DFT results

tetragonal TiMn2Al5 [I4/mmm, no. 139]
functional: phonons alone in PBEsol, with the spins held in order, at 300 K
phonon-limited electron mean free path at 300 K: 9.8 nm
resistivity due to electron-phonon scattering at 300 K: 23.61 uOhm cm

monoclinic Mn2Pd5Au5 [C2/m, no. 12]
functional: phonons alone in PBEsol, with the spins held in order, at 300 K
phonon-limited electron mean free path at 300 K: 47.7 nm
resistivity due to electron-phonon scattering at 300 K: 3.57 uOhm cm

orthorhombic Fe14CoAl [Cmmm, no. 65]
functional: phonons alone in PBEsol, with the spins held in order, at 300 K
phonon-limited electron mean free path at 300 K: 6.7 nm
resistivity due to electron-phonon scattering at 300 K: 20.75 uOhm cm

MnCu5 [C2/m]
functional: phonons alone in PBEsol, with the spins held in order, at 300 K
phonon-limited electron mean free path at 300 K: 32.1 nm
resistivity due to electron-phonon scattering at 300 K: 3.81 uOhm cm

monoclinic Co3Pt8 [C2/m, no. 12]
functional: phonons alone in PBEsol, with the spins held in order, at 300 K
phonon-limited electron mean free path at 300 K: 12.1 nm
resistivity due to electron-phonon scattering at 300 K: 13.87 uOhm cm

rhombohedral Sc2Fe3Al [R-3m, no. 166]
functional: phonons alone in PBEsol, with the spins held in order, at 300 K
phonon-limited electron mean free path at 300 K: 2.8 nm
resistivity due to electron-phonon scattering at 300 K: 55.32 uOhm cm

cubic Fe2CoGa [F-43m, no. 216]
functional: phonons alone in PBEsol, with the spins held in order, at 300 K
phonon-limited electron mean free path at 300 K: 17.8 nm
resistivity due to electron-phonon scattering at 300 K: 9.58 uOhm cm

hexagonal Nb2Fe3Al [P63/mmc, no. 194]
functional: phonons alone in PBEsol, with the spins held in order, at 300 K
phonon-limited electron mean free path at 300 K: 1.7 nm
resistivity due to electron-phonon scattering at 300 K: 189.42 uOhm cm

tetragonal FeCo2 [P4/mmm, no. 123]
functional: phonons alone in PBEsol, with the spins held in order, at 300 K
phonon-limited electron mean free path at 300 K: 46.2 nm
resistivity due to electron-phonon scattering at 300 K: 3.21 uOhm cm

orthorhombic WMn2B4 [Immm, no. 71]
functional: phonons alone in PBEsol, with the spins held in order, at 300 K
phonon-limited electron mean free path at 300 K: 15.5 nm
resistivity due to electron-phonon scattering at 300 K: 12.27 uOhm cm

L12 Fe3Ga [Pm-3m]
functional: phonons alone in PBEsol, with the spins held in order, at 300 K
phonon-limited electron mean free path at 300 K: 10.7 nm
resistivity due to electron-phonon scattering at 300 K: 21.61 uOhm cm

monoclinic MnIr2 [Cm, no. 8]
functional: phonons alone in PBEsol, with the spins held in order, at 300 K
phonon-limited electron mean free path at 300 K: 3.2 nm
resistivity due to electron-phonon scattering at 300 K: 49.33 uOhm cm